{"formula": "SnRhSr", "sg": "P4/nmm", "xc": "r2SCAN+rVV10", "elastic modulus c11 [GPa]": 109, "elastic modulus c12 [GPa]": 37.7, "elastic modulus c13 [GPa]": 38.7, "elastic modulus c33 [GPa]": 72.2, "elastic modulus c44 [GPa]": 24.2, "elastic modulus c66 [GPa]": 44.8}
{"formula": "AgZnBi", "sg": "C2/m", "xc": "r2SCAN+rVV10", "bulk modulus B [GPa]": 58}